Relaxed structures from a DFT study of MgCp2 adsorbed on α-cristobalite SiO2(101) with 4.9 Si-CH3 per nm²

They can include metastable forms and reference structures, such as a clean host or a free molecule. Learned potentials proposed many of the starting structures, and made any amorphous part.

A slab (C18H42MgO56Si32), relaxed in r2SCAN+rVV10 with the first 40 atoms held:
149
Lattice="12.8567 0 0 -2.0524 12.6918 0 0 0 30" pbc="T T F"
H 7.08 2.814 5
H 3.353 5.987 5
H -0.375 9.16 5
H 8.755 12.333 5
H 1.73 0.184 5.474
H 10.859 3.357 5.474
H 7.132 6.53 5.474
H 3.405 9.703 5.474
O 5.86 1.102 6.332
O 2.133 4.275 6.332
O 11.262 7.448 6.332
O 7.535 10.621 6.332
Si 6.589 2.542 6.355
Si 2.862 5.715 6.355
Si -0.866 8.888 6.355
Si 8.264 12.061 6.355
Si 2.254 0.294 6.843
O 9.267 0.518 6.773
Si 11.383 3.467 6.843
O 5.539 3.691 6.773
Si 7.656 6.64 6.843
O 1.812 6.864 6.773
Si 3.929 9.813 6.843
O 10.941 10.037 6.773
O 0 2.816 6.898
O 9.129 5.989 6.898
O 5.402 9.162 6.898
O 1.675 12.335 6.898
Si 5.232 0.017 7.345
O 2.383 1.84 7.29
Si 1.505 3.19 7.345
O 11.512 5.013 7.29
Si 10.634 6.363 7.345
O 7.785 8.186 7.29
Si 6.907 9.536 7.345
O 4.058 11.358 7.29
O 7.806 2.577 7.414
O 4.078 5.75 7.414
O 0.351 8.923 7.414
O 9.48 12.096 7.414
Si 9.103 1.72 7.841
Si 5.376 4.893 7.841
Si 1.648 8.066 7.843
Si 10.779 11.238 7.845
O 10.408 2.672 7.865
O 6.681 5.846 7.865
O 2.955 9.016 7.865
O -0.775 12.194 7.865
O 5.274 0.655 8.832
O 1.55 3.796 8.843
O 10.677 6.98 8.842
O 6.94 10.148 8.841
O 8.887 1.12 9.32
O 5.162 4.298 9.322
O 1.428 7.481 9.328
O 10.587 10.636 9.329
Si 4.722 0.36 10.319
Si 0.999 3.534 10.335
Si 10.129 6.71 10.334
Si 6.397 9.886 10.337
O 1.925 11.619 10.287
O 0.226 2.118 10.375
O 9.372 5.286 10.352
O 5.644 8.46 10.379
O -0.025 4.719 10.726
O 10.982 0.588 10.844
Si 9.523 1.275 10.795
O 3.684 1.515 10.768
O 7.261 3.772 10.843
Si 5.797 4.45 10.798
O 3.526 6.943 10.838
Si 2.067 7.635 10.803
O 9.097 7.879 10.752
Si -1.641 10.796 10.81
O 5.367 11.055 10.753
O -0.176 10.127 10.89
O 9.682 2.829 11.221
O 5.943 6.001 11.238
O 2.23 9.183 11.244
O -1.505 12.351 11.232
Si 8.757 4.16 11.346
O 5.925 0.388 11.404
Si 12.472 0.984 11.36
O 2.203 3.561 11.417
O 11.333 6.737 11.42
Si 5.015 7.332 11.361
O 7.614 9.928 11.403
Si 1.332 10.538 11.351
O 8.539 0.537 11.839
O 4.821 3.692 11.834
Si -0.196 5.889 11.837
O 1.089 6.879 11.845
Si 8.924 9.073 11.84
O 10.228 10.04 11.843
Si 5.196 12.245 11.848
Si 3.524 2.716 11.854
C 1.381 11.25 13.049
C 12.403 1.532 13.123
C 8.715 4.745 13.095
C 4.927 7.902 13.116
H 7.896 5.454 13.231
H 4.051 8.541 13.249
H 0.464 11.811 13.235
H 2.22 11.936 13.166
H 11.522 2.155 13.287
H 0.424 2.106 13.421
H 9.642 5.248 13.374
H -0.919 8.427 13.385
H 5.803 8.474 13.424
C -0.374 5.187 13.531
C 8.709 8.416 13.547
C 3.35 2.114 13.585
H 11.734 4.396 13.562
H 7.863 7.732 13.614
C 5.029 11.599 13.564
H 2.552 1.38 13.699
H 4.229 10.865 13.657
H 12.325 0.663 13.78
H 8.556 3.909 13.779
H 4.823 7.046 13.787
H 1.454 10.479 13.816
H 4.281 1.649 13.915
H 0.578 4.757 13.854
H 9.602 7.872 13.861
H 5.964 11.124 13.868
H 3.143 2.954 14.252
H -0.659 5.954 14.253
C -0.559 8.849 14.312
H 8.548 9.23 14.258
H 4.825 12.414 14.263
H 10.889 10.54 14.639
H 1.232 7.607 14.778
C 0.583 8.429 15.042
C -1.107 9.979 14.971
H 9.802 5.821 15.63
C 0.741 9.301 16.15
C -0.305 10.259 16.106
Mg -1.281 8.17 16.414
C 10.11 6.365 16.512
H 8.557 7.957 16.676
H -0.455 11.067 16.808
H 1.525 9.251 16.891
C 9.449 7.49 17.067
H 11.922 5.251 17.182
C 11.226 6.063 17.333
C 10.157 7.884 18.23
C 11.256 7.003 18.395
H 9.896 8.703 18.884
H -0.876 7.034 19.195

A slab (C18H42MgO56Si32), relaxed in r2SCAN+rVV10 with the first 40 atoms held:
149
Lattice="12.8567 0 0 -2.0524 12.6918 0 0 0 30" pbc="T T F"
H 7.08 2.814 5
H 3.353 5.987 5
H -0.375 9.16 5
H 8.755 12.333 5
H 1.73 0.184 5.474
H 10.859 3.357 5.474
H 7.132 6.53 5.474
H 3.405 9.703 5.474
O 5.86 1.102 6.332
O 2.133 4.275 6.332
O 11.262 7.448 6.332
O 7.535 10.621 6.332
Si 6.589 2.542 6.355
Si 2.862 5.715 6.355
Si -0.866 8.888 6.355
Si 8.264 12.061 6.355
Si 2.254 0.294 6.843
O 9.267 0.518 6.773
Si 11.383 3.467 6.843
O 5.539 3.691 6.773
Si 7.656 6.64 6.843
O 1.812 6.864 6.773
Si 3.929 9.813 6.843
O 10.941 10.037 6.773
O 0 2.816 6.898
O 9.129 5.989 6.898
O 5.402 9.162 6.898
O 1.675 12.335 6.898
Si 5.232 0.017 7.345
O 2.383 1.84 7.29
Si 1.505 3.19 7.345
O 11.512 5.013 7.29
Si 10.634 6.363 7.345
O 7.785 8.186 7.29
Si 6.907 9.536 7.345
O 4.058 11.358 7.29
O 7.806 2.577 7.414
O 4.078 5.75 7.414
O 0.351 8.923 7.414
O 9.48 12.096 7.414
Si 9.103 1.719 7.842
Si 5.375 4.893 7.842
Si 1.649 8.065 7.841
Si 10.777 11.239 7.841
O 10.408 2.673 7.866
O 6.681 5.845 7.865
O 2.953 9.019 7.865
O -0.774 12.191 7.865
O 5.278 0.623 8.842
O 1.548 3.803 8.842
O 10.675 6.974 8.844
O 6.953 10.172 8.833
O 8.892 1.122 9.323
O 5.159 4.306 9.326
O 1.444 7.461 9.322
O 10.564 10.64 9.322
Si 4.736 0.365 10.339
Si 1.019 3.534 10.343
Si 10.15 6.699 10.345
O 5.675 8.433 10.291
Si 6.411 9.872 10.322
O 0.265 2.108 10.374
O 9.404 5.268 10.375
O 1.917 11.636 10.38
O 3.713 1.543 10.74
O 11.006 0.592 10.825
Si 9.538 1.262 10.794
O 7.272 3.77 10.821
Si 5.805 4.445 10.798
O -0.014 4.702 10.761
O 3.555 6.942 10.842
Si 2.09 7.62 10.791
O 9.11 7.857 10.774
O -0.185 10.101 10.828
Si -1.646 10.788 10.793
O 5.365 11.014 10.779
O 9.679 2.811 11.245
O 2.241 9.173 11.214
O -1.489 12.338 11.23
O 5.959 5.995 11.251
Si 5.055 7.345 11.323
O 5.952 0.386 11.409
Si 12.495 0.979 11.355
O 2.23 3.574 11.416
Si 8.76 4.147 11.354
O 11.364 6.741 11.416
O 7.618 9.894 11.403
Si 1.303 10.495 11.354
O 8.571 0.494 11.832
O 4.843 3.685 11.845
O 1.124 6.87 11.845
O 10.235 10.038 11.837
Si 3.54 2.713 11.858
Si -0.175 5.894 11.854
Si 8.94 9.061 11.851
Si 5.211 12.226 11.854
C 5.034 8.028 13.039
C 12.412 1.546 13.108
C 8.664 4.727 13.104
C 1.225 11.022 13.121
H 11.6 2.266 13.221
H 7.883 5.487 13.191
H 4.11 8.587 13.2
H 5.867 8.708 13.22
H 0.352 11.657 13.284
H 0.477 2.023 13.444
H 2.106 11.582 13.437
H 2.595 1.199 13.53
C 3.334 2 13.539
H 9.596 5.168 13.458
C -0.338 5.249 13.57
C 8.755 8.439 13.575
C 5.024 11.617 13.582
H 11.694 4.544 13.672
H 7.923 7.741 13.674
H 4.224 10.884 13.675
H 12.205 0.701 13.769
H 8.403 3.897 13.764
H 5.079 7.234 13.784
H 1.125 10.146 13.766
H 4.282 1.577 13.882
H 0.581 4.731 13.855
H 9.667 7.924 13.885
H 5.952 11.149 13.92
H 2.966 5.902 13.984
H 5.452 4.894 14.191
H 3.025 2.753 14.265
H -0.497 6.067 14.277
H 8.589 9.27 14.264
H 4.806 12.449 14.256
C 3.358 5.339 14.82
C 4.673 4.814 14.934
H 4.202 9.274 15.852
C 2.636 4.957 15.981
H 6.674 8.228 15.958
C 4.76 4.109 16.16
H 1.604 5.196 16.193
H 5.628 3.582 16.528
Mg 4.388 6.35 16.646
C 5.904 8.114 16.707
C 4.598 8.663 16.651
C 3.502 4.197 16.808
H 3.245 3.755 17.76
C 3.911 8.284 17.832
C 6.025 7.396 17.924
H 2.9 8.559 18.095
H 6.904 6.869 18.265
C 4.793 7.5 18.619
H 4.571 7.07 19.585
